With PBEsol, we obtain for B₅N₃As₂ in Amm2 a transverse acoustic velocity v_T in polycrystalline form of 3.948 km/s and a Debye temperature from elastic constants of 594.4 K.

With PBEsol, we obtain for Zn₃Hg₃Se₂S₄ in Cm a transverse acoustic velocity v_T in polycrystalline form of 1.841 km/s and a Debye temperature from elastic constants of 216.1 K.

Calculations on Ag3SbS2TeSe in P1 with PBEsol yield a transverse acoustic velocity v_T in polycrystalline form of 1.364 km/s and a Debye temperature from elastic constants of 154.2 K.

With PBEsol, we obtain for MgCdHg₂S₄ in Cm a transverse acoustic velocity v_T in polycrystalline form of 1.709 km/s and a Debye temperature from elastic constants of 197.8 K.

With LDA, we obtain for Ga₂AlP₂Sb in Cm a transverse acoustic velocity v_T in polycrystalline form of 3.166 km/s and a Debye temperature from elastic constants of 371.9 K.

Calculations on Zn2SnSiSb2P2 in P1 with PET-MAD-S 1.6 (machine-learned potential) yield a transverse acoustic velocity v_T in polycrystalline form of 2.680 km/s and a Debye temperature from elastic constants of 304.5 K.

With PET-OMat-S (machine-learned potential), we obtain for SnPbGe₂Si₈ in P1 a transverse acoustic velocity v_T in polycrystalline form of 3.223 km/s and a Debye temperature from elastic constants of 371.9 K.

Calculations on ordered Ga₀.₂In₀.₈As in Imm2 with PET-OMat-S (machine-learned potential) yield a transverse acoustic velocity v_T in polycrystalline form of 2.264 km/s and a Debye temperature from elastic constants of 245.9 K.

With PET-OMat-S (machine-learned potential), we obtain for ScBiV₂O₈ in I4̄m2 a transverse acoustic velocity v_T in polycrystalline form of 2.921 km/s and a Debye temperature from elastic constants of 410.3 K.

Calculations on AgZn2AlSe2S2 in Fmm2 with PBEsol yield a transverse acoustic velocity v_T in polycrystalline form of 2.325 km/s and a Debye temperature from elastic constants of 279.4 K.

With PBEsol, we obtain for KNaS in P4/nmm a transverse acoustic velocity v_T in polycrystalline form of 2.591 km/s and a Debye temperature from elastic constants of 284.4 K.

With PBEsol, we obtain for ordered ScP₀.₈As₀.₂ in Immm a transverse acoustic velocity v_T in polycrystalline form of 4.108 km/s and a Debye temperature from elastic constants of 513.4 K.

With MACE-MPA-0+D3(BJ) (machine-learned potential), we obtain for Li₂Tl₂STe₂Se in C2 a transverse acoustic velocity v_T in polycrystalline form of 1.311 km/s and a Debye temperature from elastic constants of 144.1 K.

With PBEsol, we obtain for InAl₃N₂As₂ in Cm a transverse acoustic velocity v_T in polycrystalline form of 2.497 km/s and a Debye temperature from elastic constants of 327.9 K.

With PBEsol, we obtain for Sr₂Ag₂CoO₂S₂ in I4/mmm a transverse acoustic velocity v_T in polycrystalline form of 2.443 km/s and a Debye temperature from elastic constants of 320.4 K.

Calculations on Li2YSbTeSe3 in Pm with PET-OMAD-S (machine-learned potential) yield a transverse acoustic velocity v_T in polycrystalline form of 2.011 km/s and a Debye temperature from elastic constants of 232.1 K.

Calculations on barium dititanate (BaTi₂O₅) in Pmmn with PBEsol yield a transverse acoustic velocity v_T in polycrystalline form of 2.977 km/s and a Debye temperature from elastic constants of 400.5 K.

Calculations on Ga₂Al₂N₃P in Cmm2 with r²SCAN yield a transverse acoustic velocity v_T in polycrystalline form of 4.658 km/s and a Debye temperature from elastic constants of 655.5 K.

With PET-OMat-S (machine-learned potential), we obtain for Sr₂Zn₂In₂Cd₃Ga in C2 (remark: doubtful: it relaxed to a cell whose proportions differ from the given one's by over 8%) a transverse acoustic velocity v_T in polycrystalline form of 1.652 km/s and a Debye temperature from elastic constants of 187.4 K.

Calculations on Gd₃RbK₂S₆ in C2/m with PBEsol yield a transverse acoustic velocity v_T in polycrystalline form of 2.513 km/s and a Debye temperature from elastic constants of 279.8 K.

With PBEsol, we obtain for ordered FeSi₀.₂₅Ge₀.₇₅ in Im3̄m a transverse acoustic velocity v_T in polycrystalline form of 2.914 km/s and a Debye temperature from elastic constants of 435.1 K.

Calculations on Co₂AuCu in P4/mmm with HSE06 yield a transverse acoustic velocity v_T in polycrystalline form of 1.882 km/s and a Debye temperature from elastic constants of 263.7 K.

Calculations on Cs₄Ba₃SrAs₂Sb₂ in Fmm2 with PET-OMAD-S+D3(BJ) (machine-learned potential) yield a transverse acoustic velocity v_T in polycrystalline form of 1.118 km/s and a Debye temperature from elastic constants of 106.7 K.

Calculations on Mn₂PtGe in P4/mmm with HSE06 yield a transverse acoustic velocity v_T in polycrystalline form of 2.117 km/s and a Debye temperature from elastic constants of 282.1 K.

Calculations on ZrSc₇Sb₄ in I4̄2m with PET-OMAD-S (machine-learned potential) yield a transverse acoustic velocity v_T in polycrystalline form of 2.636 km/s and a Debye temperature from elastic constants of 310.5 K.

Calculations on TaAg₂ in Cmcm with HSE06 yield a transverse acoustic velocity v_T in polycrystalline form of 1.855 km/s and a Debye temperature from elastic constants of 240.1 K.

Calculations on Cu₂CrAlO₄ in C2/m with PBEsol yield a transverse acoustic velocity v_T in polycrystalline form of 3.527 km/s and a Debye temperature from elastic constants of 543.1 K.

Calculations on MgMoNi₂C in P4/mmm with r²SCAN yield a transverse acoustic velocity v_T in polycrystalline form of 3.631 km/s and a Debye temperature from elastic constants of 524.0 K.

With PET-OMat-S (machine-learned potential), we obtain for Cu₂Au₂Ag in C2/c a transverse acoustic velocity v_T in polycrystalline form of 1.051 km/s and a Debye temperature from elastic constants of 142.7 K.

With PBEsol, we obtain for aluminum vanadate (AlVO₄) in Cmcm a transverse acoustic velocity v_T in polycrystalline form of 4.392 km/s and a Debye temperature from elastic constants of 656.3 K.

With PBEsol, we obtain for Ga₅AlNP₅ in Cm a transverse acoustic velocity v_T in polycrystalline form of 3.571 km/s and a Debye temperature from elastic constants of 446.3 K.

With r²SCAN, we obtain for Li₄AgAu₃O₄ in C2/m a transverse acoustic velocity v_T in polycrystalline form of 1.563 km/s and a Debye temperature from elastic constants of 225.9 K.